Simulation summary

Crystal  Space group  System  Method  Remark  Result
RhH(PF3)4 adsorbed on Rh(111)  -  -  r2SCAN+rVV10//rev-vdW-DF2  the same calculation in rev-vdW-DF2 missed its lab check; an adsorbed state has a lower form, perhaps behind a barrier; the slab's lower magnetic state isn't used  energy of adsorption (negative = exothermic) -2.22 eV; formation energy taking Rh(s), HF(g), PH3(g) and H2(g) as the reference states -10.58 eV
α-Ge  -  substitutional chromium, q = -1, 3 unpaired spins  r2SCAN meta-GGA  -  Cr self-force constant along the softest principal axis 9.5 eV/Å²; intermediate principal value of the onsite force-constant tensor Φii of the chromium atom 9.5 eV/Å²; Cr self-force constant along the stiffest principal axis 12.2 eV/Å²
transition state of the gas-phase oxidative addition RhCp + NH3 → RhH(NH2)Cp  -  on the triplet potential energy surface  ωB97X-D3(BJ)  -  breaking N–H bond length 1.56 Å; breaking-bond N-H MBO 0.40; length of the developing rhodium–nitrogen bond 2.00 Å; Mayer bond index for the forming Rh-N bond 0.66; length of the developing rhodium–hydrogen bond 1.60 Å; Mayer bond index for the forming Rh-H bond 0.59
amorphous InGaZnO_x (In/Ga/Zn molar ratio 2/2/1)  -  O atom (neighbours Ga at 1.86 Å (which has 4 O), Zn at 1.95 Å (4 O), Zn at 1.97 Å (4 O)), non-defective cell, melt-quench realization 5  r2SCAN meta-GGA  not checked against measurements; a learned potential made the glass  initial-state O 1s core-level binding energy shift relative to the O average in the defect-free film -0.18 eV
bare ruthenium(0001)  -  reaction Ru(EtCp)2 → C14H17Ru* + H* (by C-H scission; Ru(EtCp)2 = bis(ethylcyclopentadienyl)ruthenium) at a full inhibitor layer of butanal (bound by butanal → C4H7O* + ½ H2; 3.8 per nm²), less one molecule per cell,, A = 1.57 nm², P = 10 Pa  transition-state theory on r2SCAN+rVV10  not checked against measurements; the inhibitors move aside, over an unknown barrier; with estimated vibrations  log10(A / s⁻¹) for the reaction from the adsorbed state at 250 °C 12.8; log10 of the forward rate constant from the adsorbed state (s⁻¹) at 250 °C 13.0; decadic logarithm of the reverse reaction rate constant, k in s⁻¹, at 250 °C 6.2; log10 of the reaction probability per surface collision at 250 °C 0.0
bixbyite In2O3  Ia-3  substitutional sulfur impurity at the oxygen site, neutral charge state  DFT (PBEsol)  -  d(S–In) to the closest In atom 2.35 Å; bond-stretching force constant k between S and its nearest In neighbor 10.3 eV/Å²; S–In distance to the 2nd nearest In atom 2.42 Å; radial S–In force constant kr (2nd closest neighbouring In atom) 7.8 eV/Å²; S–In distance (3rd nearest In atom) 2.43 Å; S–In stretching force constant for the 3rd nearest In atom 7.3 eV/Å²
an adlayer of CHC on Si-terminated tetragonal WSi2(112)  -  1.24 nm² cell  rev-vdW-DF2  the surface itself rearranges  work function for an areal density of 0.8 adsorbates per nm² 4.54 eV; average Bader charge per adsorbate at a coverage of 0.8 nm⁻² -2.31 e; work function for an areal density of 1.6 adsorbates per nm² 4.51 eV; average Bader charge per adsorbate at a coverage of 1.6 nm⁻² -2.34 e; work function for an areal density of 4.8 adsorbates per nm² 4.29 eV; average Bader charge per adsorbate at a coverage of 4.8 nm⁻² -2.28 e
Ta(110) at a terrace loading of 4.9 Cl/nm²  -  etch step *TaCl3 + *Cl → TaCl4(g) (the Ta is an adatom, and takes Cl from the terrace), surface area of 1.23 nm² per cell  transition-state theory on rev-vdW-DF2//r2SCAN+rVV10  not checked against measurements; a higher saddle may lie on the way; the products lie above the transition state  log10 of the rate constant for crossing the barrier (in s⁻¹) at 25 °C 5.4; log10 of the rate constant for crossing the barrier (in s⁻¹) at 250 °C 8.4; log10 of the rate constant for crossing the barrier (in s⁻¹) at 600 °C 10.0
H2S-covered zinc-blende ZnS(110) (one molecule per topmost Zn, degree of dissociation into SH and H equal to 1/3)  -  band of the S-H stretch of SH2 bonded to Zn (mixed with the S-H stretch of SH bonded to Zn; the highest in wavenumber of 6 such; one mode per cell), in-plane cell area of 1.2 nm²  DFT (PBEsol)  -  mean bond distance of the stretching bonds 1.360 Å
bare TiN(100) slab  -  reaction [C2F3O2]* + Ru(tmm)(CO)3 → [C2F3O2]Ru(tmm)(CO)2* + CO (Ru(tmm)(CO)3 = tricarbonyl(trimethylenemethane)ruthenium) at a full inhibitor layer of CF3COOH (bound by CF3COOH → C2O2F3* + ½ H2; 5.6 per nm²), less one molecule per cell,, A = 1.78 nm², P = 10 Pa  transition-state theory on optB88-vdW//r2SCAN+rVV10  not checked against measurements; from a constrained structure, not a true saddle; its electronic state is in doubt; the final products' energy is unknown; with estimated vibrations  log10 of the net rate per site in s⁻¹ at 150 °C, ignoring competing reactions -56.6; log10 of the net rate per site in s⁻¹ at 250 °C, ignoring competing reactions -46.2; log10 of the net rate per site in s⁻¹ at 350 °C, ignoring competing reactions -39.1
Pca2₁ ZrO2 with 3.12% Co on cation sites, compensated by vacancies on 1.56% of O sites  -  stress-free, one SQS (Zr31CoO63), homogeneous switching, polar layers become spacers and spacers become polar  r2SCAN+rVV10  this method missed its lab check; real films switch at far lower fields  intrinsic coercive field from max. dE/dP along the path, forward switching 8.7 MV/cm; intrinsic coercive field from the maximum slope of the switching path, backward 6.8 MV/cm
the 180° domain wall on (010) in polar orthorhombic (Pca21) ZrO2  -  with the tetragonal pattern kept and the polar layers shifted by half a cell  r2SCAN+rVV10  not checked against measurements  domain-wall energy 277.3 mJ/m²; barrier for rigid one-step wall motion, O staying in its cation tetrahedron 48.1 mJ/m²; 0 K critical field Ec for uniform domain wall translation without oxygen leaving its cation tetrahedron 2.9 MV/cm; change in polarization across the wall, with oxygen staying in its cation tetrahedron 107.4 μC cm⁻²; dilatation normal to the domain wall 8 pm
amorphous form of InGaZnO4  -  O atom (bonded to 2 In, 1 Ga and 1 Zn; to 1 In, 1 Ga and 1 Zn without the defect; 3.55 Å from the defect) at an O vacancy (charge +2; the missing O was bonded to 1 Ga and 2 Zn; nearest metals Zn at 2.0 Å, Zn at 2.0 Å, Ga at 2.6 Å, Ga at 2.9 Å and In at 3.7 Å)  r2SCAN meta-GGA  not checked against measurements; a learned potential made the glass; includes a lasting rearrangement of the glass; without the cell's charged background, about 0.2 eV higher per unit of positive charge; with the core hole its sign may differ  initial-state O 1s core-level binding energy shift relative to the O average in the defect-free film 0.40 eV; O 1s BE shift (initial state only, same atom, defective minus pristine) 0.19 eV
HCl adsorbed on Co(0001)  -  -  optB88-vdW//rev-vdW-DF2  the same calculation in rev-vdW-DF2 missed its lab check  energy of adsorption (negative = exothermic) -0.25 eV
gaseous HCHO⁺  -  doublet, cation of: formaldehyde  ωB97X-D3(BJ)  -  ZPE 0.660 eV
gas-phase dissociation HCOOMe → CH2OCHO + H  -  parent molecule: methyl formate  PBE0-D3(BJ)//ωB97X-D3(BJ)  not checked against measurements  0 K bond dissociation energy 4.04 eV